We ran DFT-r2SCAN on a (100)-oriented film of ZrAu₂Al₂ (about 8 Å thick) and found that its calculated VBM–CBM gap is 0.00 eV.
When orthorhombic Ga₂BN₂P [#44] is calculated with DFT-r2SCAN, the calculated lowest direct bandgap is 1.671 eV.
We ran DFT-HSE06 on a (0001)-oriented film of CaY₃ (about 11 Å thick ({0001} on the underlying hexagonal axes), with Mg for the outermost Ca) (remark: doubtful: this k-mesh is coarse for a metal) and found that its work function φ is 3.09 eV.
When the (110) surface of tetragonal CoPdNi₂ [#123] (9.1 Å film) is calculated with DFT-r2SCAN, the work function φ is 4.76 eV.